1. reaction HI* → H* + I* on Ru(0001) precovered with 0.6 cymene per nm², 1.59 nm² cell, cymene: p-cymene: RPBE//rev-vdW-DF2 (remark: the path may rise further; any barrier to entering the layer is left out; only an estimate, as no saddle converged) apparent activation barrier, referenced to the gas-phase reactant 0.03 eV
2. the reaction HCOOH* → COOH* + H* on Ir(111) precovered with 1.2 (EtCp) per nm², 1.61 nm² cell: RPBE//rev-vdW-DF2 (remark: any barrier to entering the layer is left out) apparent activation barrier, referenced to the gas-phase reactant 0.84 eV
3. reaction Rh(acac)(cod)* → Rh(cod)* + acac* on Rh(211) precovered with 7.9 NH per nm², 1.78 nm² cell, acac: acetylacetonate, cod: 1,5-cyclooctadiene: optB88-vdW//rev-vdW-DF2 (remark: the same calculation in rev-vdW-DF2 missed its lab check on clean surfaces' barriers; any barrier to entering the layer is left out) apparent activation barrier, referenced to the gas-phase reactant -0.66 eV
4. surface reaction MoI₄_ads → MoI₃_ads + I_ads on Mo(110) with 10.7 × 10¹⁴ cm⁻² of preadsorbed Si, slab cell with a surface area of 1.12 nm²: RPBE//rev-vdW-DF2 apparent activation barrier, referenced to the gas-phase reactant -1.24 eV